Simulation summary

Compound, Symmetry, System, Theory, Remark, Result
β-Si3N4(0001) functionalized with 6.0 NH2 and 6.0 NH per square nanometer, -, "reaction N-Ti(NMe2)3* + N2H4 → N-Ti(NMe2)2(NHNH2)* + HNMe2 (co-reactant's ligand exchange; following N-H* + Ti(NMe2)4 → N-Ti(NMe2)3* + HNMe2; the grafted Ti is bonded to one NH of the surface), 1.50 nm² cell", transition-state theory on r²SCAN+rVV10, this method missed its lab check on barriers, decadic logarithm of the rate of passage over the barrier (s⁻¹ per empty site) starting from gas at 1 Torr and 100 °C -1.3; decadic logarithm of the rate of passage over the barrier (s⁻¹ per empty site) starting from gas at 1 Torr and 200 °C -0.6; decadic logarithm of the rate of passage over the barrier (s⁻¹ per empty site) starting from gas at 1 Torr and 300 °C -0.1; decadic logarithm of the rate of passage over the barrier (s⁻¹ per empty site) starting from gas at 1 Torr and 400 °C 0.2; base-10 logarithm of the forward reaction rate constant (s⁻¹) from the adsorbed complex at 100 °C 1.4; base-10 logarithm of the forward reaction rate constant (s⁻¹) from the adsorbed complex at 200 °C 3.9
interstitial Cu at the Σ3 (111)[1-10] symmetric tilt grain boundary in rock-salt TiN, -, one solute atom per 0.70 nm², r²SCAN, not checked against measurements, lowest segregation energy relative to an interstitial site in bulk TiN (negative = favored) -0.16 eV
F⁻ attack on SiH2(OH)-H in water with cleavage of the Si–H bond, -, "3 further explicit waters, etchant at 1 mol/L, associative path", ωB97M-V/SMD//B3LYP-D4, "this method missed its lab check; no saddle was found, so a constrained structure stands in for it", "ΔE(TS2, Si–H cleavage) relative to separated reactants 26.2 kJ mol⁻¹"
interstitial oxygen at the asymmetric 35.4° Σ27 grain boundary (1 -4 1)/(-11 -4 5) in face-centred cubic iridium, -, "site ranked 1 of 123 from the most stable by a learned potential, 1.06 solute atoms per nm²", RPBE, not checked against measurements, segregation energy relative to the most stable bulk Ir site (negative = bound) -2.52 eV
RuTi, Pm-3m, "manganese impurity atoms dissolved, rich limits set by the pure elements or spontaneous vacancies, ignoring other compounds", optB86b-vdW on r²SCAN geometries, the same calculation in r2SCAN missed its lab check; may not be converged with the cell's size; this route is in doubt, "equilibrium activation energy Q for diffusion via Ti vacancies in the Ru-rich limit, measured from its lowest-energy site 4.72 eV; equilibrium activation energy Q for diffusion via Ti vacancies in the Ti-rich limit, measured from its lowest-energy site 8.73 eV"
gaseous BMe2(Me-amd), -, "name: (N,N'-dimethylacetamidinato)dimethylborane", ωB97X-D3(BJ), -, "Hirshfeld atomic charge of B 0.11 e; Hirshfeld partial charge on each Me ligand -0.13 e; Hirshfeld partial charge on N,N'-dimethylacetamidinate 0.15 e"
β-gallium oxide, -, "As(i) defect, charge +5, no free-carrier scattering, averaged over directions", PBEsol (partly with r²SCAN force constants) + T-matrix and Boltzmann transport, the same calculation in r2SCAN missed its lab check on dopants that give free carriers; the defect's scattering is probably a little low, "lattice thermal conductivity κ_L (300 K, 1e17 defects/cm³) 16.9 W/mK; κ_L at 300 K with 1 × 10¹⁸ defects/cm³ 16.8 W/mK; phonon thermal conductivity at 300 K and a defect density of 1 × 10¹⁹ cm⁻³ 15.4 W/mK; κ_L at 300 K with 1 × 10²⁰ defects/cm³ 10.3 W/mK; lattice part of the thermal conductivity at 300 K with 1 × 10²¹ defects per cm³ 4.99 W/mK"
amorphous In-Ga-Zn-O (In:Ga:Zn = 2:1:3), -, O atom (of those within 4 Å) whose 1s level changes most at an O vacancy (charge 0), LAK ΔSCF on r²SCAN geometries, not checked against measurements; a learned potential made the glass; some sites may ionize in a larger cell; some sites include a lasting rearrangement of the glass, "average O 1s binding energy shift of the 5 O atoms coordinated by 1 In, 1 Ga and 2 Zn, with respect to the O average in the defect-free film 0.30 eV"
"hydroxylated α-Al2O3(0001), with 15.3 bridging OH per nm²", -, "band of the symmetric Al-C stretch of CH3 bonded to Al (3 modes per cell) at the reacting site after the step O-SiMe3* + Al2Me6 → O-Al2Me5* + SiMe4 (earlier: SiMe3(NMe2) binds at O-H and loses NMe2 as HNMe2), 1.4 nm² cell", PBEsol, "such values missed their lab check in r2SCAN+rVV10; the product may have lower forms; less sure, as it couples to atoms that were held", intensity-weighted centroid of the harmonic frequencies 505 cm-1
"near-interface C dangling bond with three Si back-bonds at SiO2 on both polar faces of 4H-SiC, in model 3", -, "0.8 Å into the 4H-SiC from interface 2, the C face, (000-1), of 4H-SiC against SiO2, total charge 0, reaction: C• + H2 → C-H + H", r²SCAN, one path at one site in one model; the same calculation in HSE06 missed its lab check, ΔE‡ (forward) 0.21 eV; total-energy change from initial to final state 0.03 eV
amorphous In-Ga-Zn-O (In:Ga:Zn = 2:3:1), -, "Ga atom (bonded to 4 O; 2.61 Å from the defect) at interstitial H (charge +1; as a hydroxyl; nearest metals Zn at 2.3 Å, Ga at 2.6 Å, In at 2.6 Å, In at 2.7 Å and Ga at 2.9 Å)", r²SCAN, such values missed their lab check; a learned potential made the glass, ⁷¹Ga quadrupolar coupling constant C_Q 15.1 MHz; EFG tensor asymmetry 0.70
"Si(100)-(2×1) slab fully F-capped at the dimers, one F per dimer atom", -, "etch step (*Ge)2(*SiF)SiF + F(g) → (*Ge)(*SiF)SiF2 + *Ge• (F• breaking the Si-Ge back bond, from the Si side; Ge in place of two of the site's Si neighbours), 1.18 nm² cell", rev-vdW-DF2//r²SCAN+rVV10, not checked against measurements; its electronic state is in doubt, reaction energy from the separated reactants to the product -4.07 eV
α-cristobalite SiO2(101) with 4.9 single silanols per nm², -, "reaction O-SiMe2Cl* + H2O → O-SiMe2(OH)* + HCl (co-reactant's ligand exchange; following O-H* + SiMe2Cl2 → O-SiMe2Cl* + HCl; the grafted Si is bonded to one O of the surface), 1.63 nm² cell", transition-state theory on HSE06-D3(BJ)//r²SCAN+rVV10 with a CCSD(T) cluster correction, r2SCAN+rVV10 missed its lab check on barriers; a higher saddle may lie on the way, base-10 logarithm of the forward reaction rate constant (s⁻¹) from the adsorbed complex at 300 °C 0.8; base-10 logarithm of the forward reaction rate constant (s⁻¹) from the adsorbed complex at 400 °C 2.3
perovskite-phase KTaO3 with Na occupying 4 of the K sites in 8 formula units, -, "one quasi-random cell, stress-free", LDA, not checked against measurements, energy with respect to 0.5 KTaO3 + 0.5 NaTaO3 in their perovskite phases 69.2 meV per formula unit
elementary step SiH3Cl* → SiH2Cl* + H* on the Si-terminated (10-12) surface of TaSi2 at a preadsorbed Si coverage of 11.8 nm⁻², -, 1.53 nm² cell, harmonic transition-state theory on optB88-vdW//rev-vdW-DF2, the same calculation in rev-vdW-DF2 missed its lab check on clean surfaces' barriers, "log10(k_f/s⁻¹) at 200 °C 6.2; log10(k_f/s⁻¹) at 300 °C 7.2; log10(k_f/s⁻¹) at 400 °C 7.9; 300 °C reverse rate constant per site at unit coverages, log10(k/s⁻¹) -1.3; common logarithm of the reaction probability per molecule striking the surface from the gas at 300 °C -4.0"
the reaction HfNBr* → HfBr* + N* on Hf/N-terminated HfN(100), -, -, harmonic transition-state theory on rev-vdW-DF2, this method missed its lab check on barriers, "log10(k_f/s⁻¹) at 200 °C -22.7; log10(k_f/s⁻¹) at 300 °C -16.5; log10(k_f/s⁻¹) at 400 °C -12.2; 300 °C reverse rate constant per site at unit coverages, log10(k/s⁻¹) 8.9"
2H polytype of MoTe2 (P63/mmc) with vanadium replacing 12.5% of the molybdenum (1.6×10²¹ dopant atoms per cm³), -, "bulk layered crystal, periodic array of neutral dopants, at the undoped r2SCAN+rVV10 lattice, no spin-orbit coupling", LAK on r²SCAN+rVV10 geometries, not checked against measurements; its carriers are neither clearly free nor bound, doping-induced conduction band edge shift (aligned at the host cores) 0.053 eV; spectral weight retained by the conduction band edge 94 %; vanadium character of the conduction band edge 15 %; CBM spin splitting (minority − majority) 0.114 eV
the reaction Rh(hfac)(CO)* → Rh(CO)* + hfac* on Rh(100), -, hfac: hexafluoroacetylacetonate, optB88-vdW//rev-vdW-DF2, this method puts whole depositions too far uphill, "energy change of the surface reaction, each species adsorbed on its own 0.35 eV"
an O vacancy with added F near the interface of HfO2 on Si(001), -, "1.1 Å into the amorphous HfO2 from interface 1, the upper (001) face of Si against HfO2", TASK, one site in one model; shallow levels aren't counted; includes a wider rearrangement of the stack, ground-state charge state in the p-type limit (E_F at the Si VBM) 1 e; stable charge q with the Fermi energy at the bottom of the Si conduction band -1 e
SiF2I2 on the Si/Ti-terminated (0001) surface of Ti5Si3, -, -, optB88-vdW//rev-vdW-DF2, the same calculation in rev-vdW-DF2 missed its lab check; the program warned about an electronic state; an adsorbate has partly split, "E_ads (negative if bound) -2.70 eV; E_form using HF, SiH4, HI and H2 gases as references -6.60 eV"
"pyridine adsorbed on GaN(10-10), with one NH2 on each top Ga and one H on each top N", -, "coverage 1.01 per nm², intact", ωB97M-V//r²SCAN+rVV10, not checked against measurements, adsorption energy E_ads (negative = exothermic) -0.53 eV
isolated neutral Lu–Hg atom pair, -, "lowest electronic state found, the interaction energy over the bare nuclei's repulsion", scalar-relativistic r²SCAN, not checked against measurements, screening function at an interatomic distance of 1 Å 0.00375; screening function at an interatomic distance of 1.1 Å 0.00259; screening function at an interatomic distance of 1.2 Å 0.00182; screening function at an interatomic distance of 1.3 Å 0.00129; screening function at an interatomic distance of 1.4 Å 0.000920; screening function at an interatomic distance of 1.5 Å 0.000660
Si3H8* + Cl* → SiH3SiH2SiH2* + HCl* on Si-terminated tetragonal WSi2(112) at a precoverage of 8.0 Cl/nm², -, 1.24 nm² cell, optB88-vdW//rev-vdW-DF2, not checked against measurements; the surface itself rearranges; the layer rearranges into a lower form than its reference; the layer has a lower arrangement that the search missed; may include a further rebuilding of the surface, "energy change of the surface reaction, each species adsorbed on its own 1.02 eV"
uncovered Al(111) surface, -, "reaction Co(C5H5)(CO)* → Co(C5H5)* + CO* (further dissociation; following CoCp(CO)2 → Co(C5H5)(CO)* + CO*; the grafted Co is bonded to three Al of the surface), 1.10 nm² cell", RPBE//r²SCAN+rVV10, not checked against measurements, "forward reaction barrier, E_a,fwd 0.64 eV; reverse reaction barrier 0.23 eV"
2H-aluminum nitride, -, "O(N)–C(N) center, charge 0, Cs symmetry, atom: the defect's C, with 4 Al as neighbours", r²SCAN, -, largest wavenumber from the one-atom partial Hessian (rest of the lattice frozen) 791 cm-1; Einstein-oscillator wavenumber ν̃_E for one atom vibrating along its second-stiffest axis in an otherwise rigid lattice 758 cm-1; single-atom vibrational frequency in the softest direction with all other atoms frozen 741 cm-1
an extra Rh atom in organosilicate glass (SiCOH) with CH2 as a quarter of its bridges, -, "charge +3, Fermi level at mid-gap, mean over cells' lowest sites", r²SCAN+rVV10 on r²SCAN geometries, not checked against measurements; the glass is a bond-switching model, dissolution energy relative to bulk Rh 10.81 eV; solution energy relative to a free rhodium atom 5.02 eV
ditungsten carbide, P-31m, "diffusion of interstitial N, at rest N takes a site of C and pushes that atom out, in the fastest direction, within the (001) plane", PBEsol + harmonic transition-state theory on rescaled r²SCAN geometries and vibrations, "not checked against measurements; the lowest interstitial has a host atom off its site, which may take a high barrier to reach; in the undisturbed crystal it would dissolve less, bind to vacancies more strongly and perhaps move faster; one saddle of the network is mostly a move of host atoms, with an assumed prefactor; most of the impurity would be trapped at vacancies, so a measured diffusivity would be lower; reaching this path from the most stable site may cost more", log10 of the diffusion coefficient in m²/s at 100 °C -24.2; log10 of the diffusion coefficient in m²/s at 400 °C -16.6; log10 of the diffusion coefficient in m²/s at 800 °C -13.1; diffusion activation energy Q (from the slope of the Arrhenius plot at 400 °C) 1.25 eV; log₁₀[D₀/(m² s⁻¹)] at 400 °C -7.2
nickel monoaluminide, Pm-3m, "unsupported nanowire of diameter 1.92 nm with its axis along [111], made, 122 atoms per repeat, as Al61Ni61, 300 K, current along the wire", RPBE on rescaled r²SCAN geometries, not checked against measurements, "Sharvin conductance 29.9 G₀; ballistic conductance per unit cross-sectional area 0.775 ×10¹⁵ S/m²; ballistic conductance per area normalized to the bulk value 0.741; bulk-normalized conductivity (CRTA, same τ as bulk) 0.486"
reaction of Nb(CH3)3Cl2 with N2H4 to form Nb(NH2NH)(CH3)2Cl2 and CH4 in the gas phase, -, -, ωB97X-D3(BJ), -, "internuclear separation of the reacting Nb–C bond in the first reactant 2.13 Å; Mayer bond index for the Nb-C bond that reacts in the first reactant 1.13; Hirshfeld stockholder charge of the first reactant's niobium atom 0.79 e; r(H-N) for the reacting bond of reactant 2 1.02 Å; H-N Mayer BO (reacting bond, reactant 2) 0.99"
Cl substituting for Co at the Σ3 (112)[1-10] symmetric tilt boundary in fluorite CoSi2, -, "substituting for Co 1.1 Å from the boundary plane, one solute atom per 1.04 nm²", r²SCAN, not checked against measurements, ΔE_seg from a substitutional site in bulk CoSi2 (negative = attractive) -0.38 eV
clean (110) surface of In0.5Ga0.5As, -, "O atom (bonded to H and C, and to Ga of the surface) of intact adsorbed iPrOH, coverage 0.69 per nm²", HSE06 ΔSCF on r²SCAN+rVV10 geometries, not checked against measurements; the alloy is an ordered stand-in, ΔE_B O 1s vs. gas-phase iPrOH O bonded to H and C -0.43 eV
gaseous CoCp(CO)(py), -, name: carbonyl(cyclopentadienyl)(pyridine)cobalt, B2GP-PLYP-D3(BJ)//ωB97X-D3(BJ), a ground state's spin is unsure; spin-contaminated, singlet energy relative to the triplet (without ZPE) -1.44 eV